Simulation summary

We ran r2SCAN on Ag3VS4 in Pmn21 and found that its elastic constant (C11) is 63.2 GPa, its elastic constant (C12) is 47.5 GPa, its elastic constant (C13) is 53.7 GPa, its elastic constant (C22) is 66.9 GPa, its elastic constant (C23) is 55.3 GPa and its elastic constant (C33) is 99.4 GPa.
We ran r2SCAN on monoclinic F1 Nb3 O7 in Cm, monoclinic and found that its elastic constant (C11) is 400 GPa, its elastic constant (C12) is 159 GPa, its elastic constant (C13) is 68.1 GPa, its elastic constant (C22) is 384 GPa, its elastic constant (C23) is 74.3 GPa and its elastic constant (C33) is 274 GPa.
We ran r2SCAN+rVV10 and r2SCAN on monoclinic Ir1 Nb1 Se4 in Cm, monoclinic and found that its elastic constant (C44) is 45.4 GPa, its elastic constant (C55) is 15.4 GPa, its elastic constant (C66) is 25.3 GPa, its elastic constant (C15) is -0.5 GPa, its elastic constant (C25) is -9.6 GPa and its elastic constant (C35) is -37.8 GPa.
We ran r2SCAN on orthorhombic P1 Rh1 S1 in Pca21, orthorhombic and found that its elastic constant (C44) is 90.6 GPa, its elastic constant (C55) is 91.1 GPa and its elastic constant (C66) is 92.2 GPa.
When tetragonal Ge1 O4 Si1 in I-4, tetragonal is calculated with r2SCAN, the elastic constant (C16) is -1.0 GPa.
We ran r2SCAN+U+rVV10 and HSE06 on trigonal F6 In1 Sb1 V1 in P3, trigonal and found that its elastic constant (C15) is -5.8 GPa.
When B4CO4 in I-4 is calculated with r2SCAN, the elastic constant (C16) is -56.9 GPa.
We ran r2SCAN+rVV10 and r2SCAN on Ba2MgBiAs in Cmc21 and found that its elastic constant (C11) is 68.3 GPa, its elastic constant (C12) is 22.3 GPa, its elastic constant (C13) is 25.4 GPa, its elastic constant (C22) is 52.7 GPa, its elastic constant (C23) is 20.9 GPa and its elastic constant (C33) is 57.0 GPa.
We ran r2SCAN+rVV10 and r2SCAN on orthorhombic Ge1 I3 Rb1 in P212121, orthorhombic and found that its elastic constant (C11) is 14.0 GPa, its elastic constant (C12) is 10.0 GPa, its elastic constant (C13) is 7.0 GPa, its elastic constant (C22) is 20.6 GPa, its elastic constant (C23) is 13.4 GPa and its elastic constant (C33) is 30.3 GPa.
We ran r2SCAN on cubic Cs1 F7 Xe1 in P213, cubic and found that its elastic constant (C11) is 24.9 GPa, its elastic constant (C12) is 11.6 GPa and its elastic constant (C44) is 7.2 GPa.
When monoclinic F3 O2 Ti2 in Cc, monoclinic is calculated with r2SCAN+U and HSE06, the elastic constant (C44) is 107 GPa, the elastic constant (C55) is 35.4 GPa, the elastic constant (C66) is 36.7 GPa, the elastic constant (C15) is 6.0 GPa, the elastic constant (C25) is -16.6 GPa and the elastic constant (C35) is -23.0 GPa.
We ran r2SCAN on trigonal Ga5 La3 O14 Si1 in P3, trigonal and found that its elastic constant (C15) is -6.2 GPa.
When DyCrO4 in I4122 is calculated with r2SCAN+U and HSE06, the elastic constant (C11) is 243 GPa, the elastic constant (C12) is 63.8 GPa, the elastic constant (C13) is 93.6 GPa, the elastic constant (C33) is 330 GPa, the elastic constant (C44) is 51.6 GPa and the elastic constant (C66) is 17.2 GPa.
We ran r2SCAN on orthorhombic Be2 S3 Zn1 in Fdd2, orthorhombic and found that its elastic constant (C44) is 71.2 GPa, its elastic constant (C55) is 71.0 GPa and its elastic constant (C66) is 38.5 GPa.
When tetragonal Al1 Cu1 S2 in P-4m2, tetragonal is calculated with r2SCAN, the elastic constant (C11) is 158 GPa, the elastic constant (C12) is 45.1 GPa, the elastic constant (C13) is 71.8 GPa, the elastic constant (C33) is 117 GPa, the elastic constant (C44) is 49.4 GPa and the elastic constant (C66) is 21.8 GPa.
We ran r2SCAN+rVV10 and r2SCAN on Ba2MgHfS5 in Cmc21 and found that its elastic constant (C44) is 27.8 GPa, its elastic constant (C55) is 31.1 GPa and its elastic constant (C66) is 32.7 GPa.
When gamma-CaP2O6 is calculated with r2SCAN, the elastic constant (C11) is 108 GPa, the elastic constant (C12) is 50.1 GPa, the elastic constant (C13) is 45.2 GPa, the elastic constant (C22) is 136 GPa, the elastic constant (C23) is 47.6 GPa and the elastic constant (C33) is 84.5 GPa.
When monoclinic Cd1 Hg1 Te2 in Cm, monoclinic is calculated with r2SCAN+rVV10 and r2SCAN, the elastic constant (C44) is 17.2 GPa, the elastic constant (C55) is 14.2 GPa, the elastic constant (C66) is 9.8 GPa, the elastic constant (C15) is 2.1 GPa, the elastic constant (C25) is 4.6 GPa and the elastic constant (C35) is -6.6 GPa.
When rhombohedral Ni1 O24 P6 Sn2 Ti3 in R3, rhombohedral is calculated with r2SCAN+U and HSE06, the elastic constant (C15) is -3.2 GPa.
When TmAgTe2 in P-421m is calculated with r2SCAN+rVV10 and r2SCAN, the elastic constant (C11) is 74.4 GPa, the elastic constant (C12) is 36.5 GPa, the elastic constant (C13) is 41.4 GPa, the elastic constant (C33) is 69.4 GPa, the elastic constant (C44) is 29.7 GPa and the elastic constant (C66) is 40.8 GPa.
When trigonal BiPO4 is calculated with r2SCAN, the elastic constant (C11) is 108 GPa, the elastic constant (C12) is 35.3 GPa, the elastic constant (C13) is 29.0 GPa, the elastic constant (C33) is 191 GPa, the elastic constant (C44) is 39.2 GPa and the elastic constant (C14) is -6.8 GPa.
When monoclinic As1 Ge1 P1 in C2, monoclinic is calculated with r2SCAN+rVV10 and r2SCAN, the elastic constant (C11) is 28.7 GPa, the elastic constant (C12) is 9.2 GPa, the elastic constant (C13) is 14.1 GPa, the elastic constant (C22) is 84.9 GPa, the elastic constant (C23) is 21.3 GPa and the elastic constant (C33) is 73.9 GPa.
We ran r2SCAN on Zn2VIO7 in Pc and found that its elastic constant (C11) is 148 GPa, its elastic constant (C12) is 72.3 GPa, its elastic constant (C13) is 53.2 GPa, its elastic constant (C22) is 112 GPa, its elastic constant (C23) is 51.2 GPa and its elastic constant (C33) is 113 GPa.
We ran r2SCAN on orthorhombic NaSi2O4(OH)·H2O in Fdd2, orthorhombic and found that its elastic constant (C11) is 61.5 GPa, its elastic constant (C12) is 51.8 GPa, its elastic constant (C13) is 19.4 GPa, its elastic constant (C22) is 118 GPa, its elastic constant (C23) is 30.4 GPa and its elastic constant (C33) is 80.4 GPa.
When tetragonal In2 Se3 in I41md, tetragonal is calculated with r2SCAN+rVV10 and r2SCAN, the elastic constant (C11) is 44.9 GPa, the elastic constant (C12) is 9.7 GPa, the elastic constant (C13) is 8.2 GPa, the elastic constant (C33) is 31.2 GPa, the elastic constant (C44) is 12.1 GPa and the elastic constant (C66) is 2.9 GPa.
When MgGeF4 in C2 is calculated with r2SCAN+rVV10 and r2SCAN, the elastic constant (C46) is -8.0 GPa.
When Pb2TiO(SeO3)2ClF in P21 is calculated with r2SCAN, the elastic constant (C46) is 10.4 GPa.
When monoclinic Bi3 Fe1 O7 in P21, monoclinic is calculated with r2SCAN+U and PBEsol+U, the elastic constant (C11) is 165 GPa, the elastic constant (C12) is 85.5 GPa, the elastic constant (C13) is 73.9 GPa, the elastic constant (C22) is 175 GPa, the elastic constant (C23) is 66.2 GPa and the elastic constant (C33) is 140 GPa.
When monoclinic Se4 Sn3 Sr1 in Pm, monoclinic is calculated with r2SCAN+rVV10 and r2SCAN, the elastic constant (C44) is 14.2 GPa, the elastic constant (C55) is 12.2 GPa, the elastic constant (C66) is 43.0 GPa, the elastic constant (C15) is 4.6 GPa, the elastic constant (C25) is -1.0 GPa and the elastic constant (C35) is 7.5 GPa.
We ran r2SCAN+rVV10 and r2SCAN on orthorhombic Bi4 S3 Se3 in Pmc21, orthorhombic and found that its elastic constant (C11) is 86.0 GPa, its elastic constant (C12) is 29.8 GPa, its elastic constant (C13) is 23.8 GPa, its elastic constant (C22) is 67.0 GPa, its elastic constant (C23) is 20.7 GPa and its elastic constant (C33) is 40.8 GPa.
When tetragonal Ga1 Mn1 O6 Ta1 in P42nm, tetragonal is calculated with r2SCAN+U and HSE06, the elastic constant (C11) is 308 GPa, the elastic constant (C12) is 205 GPa, the elastic constant (C13) is 160 GPa, the elastic constant (C33) is 481 GPa, the elastic constant (C44) is 126 GPa and the elastic constant (C66) is 218 GPa.
When CaTiSi2O7 in C2 is calculated with r2SCAN, the elastic constant (C46) is 8.9 GPa.